Compound & Case & Functional & Mean density of states in a window of roughly ±0.2 eV centred on E$_F$ [states/eV per atom] & Near-E$_F$ spin polarization [%] & Highest spin moment of any atom [μB] \\
\hline
(111) L12 Mn$_3$Sb surface & 4.3 Å film & DFT (r2SCAN) & 1.004 & -39.90 & 3.757 \\